DFT results

At the r²SCAN-D4//ωB97X-D3(BJ) level, dissociative electron attachment to gas-phase VBr4 yielding VBr3⁻ + Br (remark: not checked against measurements) shows a thermochemical threshold energy at 0 K of 0.04 eV.
According to CCSD(T)//ωB97X-D3(BJ), ion-pair production in the gas phase (e + HfCl2(OH)2 → HfCl(OH)2⁺ + Cl⁻ + e) (remark: not checked against measurements) has a thermochemical threshold energy at 0 K of 8.69 eV.
According to B2GP-PLYP-D3(BJ)//ωB97X-D3(BJ), the gas-phase dissociative ionization e⁻ + MoCl2(NCMe) → MoCl(NCMe)⁺ + Cl + 2 e⁻ (NCMe: acetonitrile) (remark: not checked against measurements) has a thermochemical threshold energy at 0 K of 11.10 eV.
According to r²SCAN-D4//ωB97X-D3(BJ), the gas-phase ion-pair formation e⁻ + InMe(AsH3) → InMe⁻ + AsH3⁺ + e⁻ (remark: not checked against measurements) has a thermochemical threshold energy at 0 K of 9.55 eV.
According to CCSD(T)//ωB97X-D3(BJ), the gas-phase dissociative ionization e⁻ + SeO2F → SeO2 + F⁺ + 2 e⁻ (remark: not checked against measurements) has a thermochemical threshold energy at 0 K of 19.01 eV.
At the B2GP-PLYP-D3(BJ)//ωB97X-D3(BJ) level, the gas-phase ion-pair formation e⁻ + Hacac → acac⁺ (rearranged) + H⁻ + e⁻ (parent molecule: acetylacetone (enol), acac: the neutral radical of the acetylacetonato ligand) (remark: not checked against measurements) shows a thermochemical threshold energy at 0 K of 11.86 eV.
According to PBE0-D3(BJ)//ωB97X-D3(BJ), the gas-phase ion-pair formation e⁻ + MgCl(OEt) → MgCl⁻ + OEt⁺ (rearranged) + e⁻ (remark: not checked against measurements) has a thermochemical threshold energy at 0 K of 8.62 eV.
According to r²SCAN-D4//ωB97X-D3(BJ), the gas-phase dissociative ionization e⁻ + GeMeF → GeF + CH3⁺ + 2 e⁻ (remark: not checked against measurements) has a thermochemical threshold energy at 0 K of 12.76 eV.
According to r²SCAN-D4//ωB97X-D3(BJ), the gas-phase dissociative ionization e⁻ + InMe(SMe) → InMe⁺ + SMe + 2 e⁻ (remark: not checked against measurements) has a thermochemical threshold energy at 0 K of 8.95 eV.
At the ωB97M-V//ωB97X-D3(BJ) level, the gas-phase dissociative ionization e⁻ + EtCHO → CH3CHCHO + H⁺ + 2 e⁻ (parent molecule: propanal) shows a thermochemical threshold energy at 0 K of 17.22 eV.
According to ωB97M-V//ωB97X-D3(BJ), the gas-phase dissociative ionization e⁻ + Pt(MeCp)Me2 → PtMe2 + MeCp⁺ + 2 e⁻ (remark: not checked against measurements; a ground state's spin is unsure) has a thermochemical threshold energy at 0 K of 10.35 eV.
At the PBE0-D3(BJ)//ωB97X-D3(BJ) level, ion-pair production in the gas phase (e + AsH2(NCO) → AsH(NCO)⁺ + H⁻ + e) (remark: not checked against measurements) shows a thermochemical threshold energy at 0 K of 10.85 eV.
At the CCSD(T)//ωB97X-D3(BJ) level, the gas-phase ion-pair formation e⁻ + CF2I → CF2⁺ + I⁻ + e⁻ (remark: not checked against measurements) shows a thermochemical threshold energy at 0 K of 9.14 eV.
At the PBE0-D3(BJ)//ωB97X-D3(BJ) level, the gas-phase dissociative ionization e⁻ + (SiMeCl2)2 → CH3SiCl2SiCl2⁺ + CH3 + 2 e⁻ (parent molecule: 1,1,2,2-tetrachloro-1,2-dimethyldisilane) (remark: not checked against measurements) shows a thermochemical threshold energy at 0 K of 11.02 eV.
According to CCSD(T)//ωB97X-D3(BJ), ion-pair production in the gas phase (e + PtOBr2 → PtOBr⁺ + Br⁻ + e) (remark: not checked against measurements; a ground state's spin is unsure) has a thermochemical threshold energy at 0 K of 8.58 eV.
According to r²SCAN-D4//ωB97X-D3(BJ), e + O3 → O + O2+ + 2e (dissociative ionization, gas phase) (parent molecule: ozone) has a thermochemical threshold energy at 0 K of 13.34 eV.
According to B2GP-PLYP-D3(BJ)//ωB97X-D3(BJ), the electron-induced cleavage of a free Fe(CO)2(NO)2 molecule into neutral Fe(CO)(NO)2, the CO⁺ fragment ion and 2 outgoing electrons (remark: not checked against measurements) has a thermochemical threshold energy at 0 K of 15.02 eV.
At the r²SCAN-D4//ωB97X-D3(BJ) level, the gas-phase dissociative ionization e⁻ + Co(NH2)(chd) → Co(chd) + NH2⁺ + 2 e⁻ (chd: 1,3-cyclohexadiene) (remark: not checked against measurements; a ground state's spin is unsure) shows a thermochemical threshold energy at 0 K of 14.56 eV.
At the ωB97M-V//ωB97X-D3(BJ) level, the gas-phase dissociative ionization e⁻ + Nb(O)Me2 → Nb(O)Me + CH3⁺ + 2 e⁻ (remark: not checked against measurements) shows a thermochemical threshold energy at 0 K of 12.74 eV.
According to ωB97M-V//ωB97X-D3(BJ), the gas-phase dissociative ionization e⁻ + SnCl(NMe2) → Sn(NMe2)⁺ + Cl + 2 e⁻ (remark: not checked against measurements) has a thermochemical threshold energy at 0 K of 10.46 eV.
At the ωB97M-V//ωB97X-D3(BJ) level, the fragmentation of an isolated Bi(OH)2 molecule into Bi(OH)⁻ and OH upon electron attachment (remark: not checked against measurements) shows a thermochemical threshold energy at 0 K of 1.54 eV.
At the r²SCAN-D4//ωB97X-D3(BJ) level, the gas-phase dissociative electron attachment e⁻ + SbCl2(SMe) → SbCl(SMe) + Cl⁻ (remark: not checked against measurements) shows a thermochemical threshold energy at 0 K of -0.18 eV.
At the r²SCAN-D4//ωB97X-D3(BJ) level, the gas-phase dissociative electron attachment e⁻ + ReO3 → ReO2 + O⁻ (remark: not checked against measurements) shows a thermochemical threshold energy at 0 K of 5.33 eV.
At the CCSD(T)//ωB97X-D3(BJ) level, dissociative electron attachment to gas-phase Ru(O)H2 yielding Ru(O)H⁻ + H (remark: not checked against measurements; some of this molecule's thresholds have a large triples correction; a ground state's spin is unsure) shows a thermochemical threshold energy at 0 K of 1.33 eV.
At the ωB97M-V//ωB97X-D3(BJ) level, the gas-phase dissociative electron attachment e⁻ + Rh(EtCp)(C2H4) → Rh(EtCp)⁻ + C2H4 (remark: not checked against measurements) shows a thermochemical threshold energy at 0 K of 1.24 eV.
According to r²SCAN-D4//ωB97X-D3(BJ), the gas-phase dissociative ionization e⁻ + Si(CH2SiMe3)(OMe)3 → Si(CH2SiMe3)(OMe)2⁺ + OCH3 + 2 e⁻ (remark: not checked against measurements) has a thermochemical threshold energy at 0 K of 10.53 eV.
At the r²SCAN-D4//ωB97X-D3(BJ) level, the gas-phase dissociative ionization e⁻ + RhFCl2 → RhFCl⁺ + Cl + 2 e⁻ (remark: not checked against measurements; a ground state's spin is unsure) shows a thermochemical threshold energy at 0 K of 12.82 eV.
At the CCSD(T)//ωB97X-D3(BJ) level, the gas-phase dissociative electron attachment e⁻ + GeEtCl2 → GeCl2 + C2H5⁻ (remark: not checked against measurements) shows a thermochemical threshold energy at 0 K of 1.41 eV.
According to PBE0-D3(BJ)//ωB97X-D3(BJ), the gas-phase dissociative ionization e⁻ + SiHMe2 → SiMe2⁺ + H + 2 e⁻ (remark: not checked against measurements) has a thermochemical threshold energy at 0 K of 10.45 eV.
According to ωB97M-V//ωB97X-D3(BJ), the gas-phase dissociative ionization e⁻ + HfCl3(OMe) → HfCl2(OMe)⁺ + Cl + 2 e⁻ (remark: not checked against measurements) has a thermochemical threshold energy at 0 K of 12.42 eV.
At the ωB97M-V//ωB97X-D3(BJ) level, the gas-phase dissociative ionization e⁻ + InMe(OtBu) → In(OtBu)⁺ + CH3 + 2 e⁻ (remark: not checked against measurements) shows a thermochemical threshold energy at 0 K of 8.83 eV.
At the CCSD(T)//ωB97X-D3(BJ) level, the gas-phase ion-pair formation e⁻ + AlOCl2 → AlCl2⁺ + O⁻ + e⁻ (remark: not checked against measurements) shows a thermochemical threshold energy at 0 K of 10.98 eV.